GGA-PBEsol predicts that a neutral V_{N} center (site 2 of 2) in Al2NP in P3m1 (calculated in a cell of 32 atoms) (remark: doubtful) has a total spin magnetic moment of the cell of 0.334 μB and a maximum site-projected spin moment of 0.015 μB.
WC gives a Bi_{Si} center in SrSi2-type barium disilicide (on 1 of 32 sublattice sites) (remark: doubtful: the moment doesn't fit the electron count, so bands are partly filled on this k-mesh) a total spin magnetic moment of the cell of 0.740 μB and a maximum site-projected spin moment of 0.052 μB.
DFT-LDA predicts that As substituting for Te (site 2 of 4) in Cd5ZnSe2Te4 in P3m1 (1 in 16) (remark: doubtful) has a total spin magnetic moment of the cell of 0.174 μB and a maximum site-projected spin moment of 0.053 μB.
vdW-DF-cx gives a Cd_{V} center in VNbO5 in Pnma (on 1 of 4 sublattice sites) a total spin magnetic moment of the cell of 3 μB and a maximum site-projected spin moment of 1.005 μB.
r2SCAN+D3(BJ)-ATM predicts that As substituting for S in BaIn2S2Se2 in Cccm (1 in 8) has a total spin magnetic moment of the cell of 1 μB and a maximum site-projected spin moment of 0.477 μB.
HSE predicts that a Sn_{Cr} center (12-fold site) in CrLaOSe2 in C2/m (on 1 of 6 sublattice sites) has a total spin magnetic moment of the cell of 14.99 μB and a maximum site-projected spin moment of 3.189 μB.
r²SCAN predicts that Sc substituting for Sr in SrCa3O4 in Pm-3m (1 in 4) (remark: doubtful: the moment doesn't fit the electron count, so bands are partly filled on this k-mesh) has a total spin magnetic moment of the cell of 0.778 μB and a maximum site-projected spin moment of 0.093 μB.
r²SCAN gives a P_{O} center (4-fold site) in orthorhombic calcium zirconate in Pnma (on 1 of 24 sublattice sites) a total spin magnetic moment of the cell of 1.001 μB and a maximum site-projected spin moment of 0.342 μB.
r²SCAN gives Hg substituting for Ga in Ba2InGaO5 in Ima2 (1 in 4) (remark: doubtful: the moment doesn't fit the electron count, so bands are partly filled on this k-mesh) a total spin magnetic moment of the cell of 0.778 μB and a maximum site-projected spin moment of 0.071 μB.
HSE12s gives a vanadium substitutional on Ta in TaZrSr2O6 in P-1 (on 1 of 4 sublattice sites) a total spin magnetic moment of the cell of 2.228 μB and a maximum site-projected spin moment of 2.250 μB.
r2SCAN+D3(BJ)-ATM predicts that a neutral V_{Zn} center (site 4 of 4) in ordered Mg0.125Zn0.875O in C2 (calculated in a cell of 32 atoms) has a total spin magnetic moment of the cell of 2 μB and a maximum site-projected spin moment of 0.314 μB.
GGA-PBEsol gives a Cl_{Se} center in AcKSeTe in R3m (on 1 of 7 sublattice sites) (remark: doubtful) a total spin magnetic moment of the cell of 0.169 μB and a maximum site-projected spin moment of 0.011 μB.
r2SCAN+rVV10 predicts that a Sr_{K} center in AlNaK2P2 in Ibam (on 1 of 8 sublattice sites) (remark: doubtful: the moment doesn't fit the electron count, so bands are partly filled on this k-mesh) has a total spin magnetic moment of the cell of 0.778 μB and a maximum site-projected spin moment of 0.084 μB.
GGA-PBEsol predicts that a Ni_{Cu} center in sulvanite-type copper vanadium selenide (on 1 of 12 sublattice sites) (remark: doubtful: the moment doesn't fit the electron count, so bands are partly filled on this k-mesh) has a total spin magnetic moment of the cell of 0.627 μB and a maximum site-projected spin moment of 0.326 μB.
r²SCAN predicts that Mo substituting for Ta in TaCoSi in F-43m (1 in 8) (remark: doubtful: the moment doesn't fit the electron count, so bands are partly filled on this k-mesh) has a total spin magnetic moment of the cell of 0.555 μB and a maximum site-projected spin moment of 0.081 μB.
GGA-PBEsol gives Te substituting for Br (site 1 of 2) in Na2CaGeBr6 in R3 (1 in 18) a total spin magnetic moment of the cell of 1 μB and a maximum site-projected spin moment of 0.456 μB.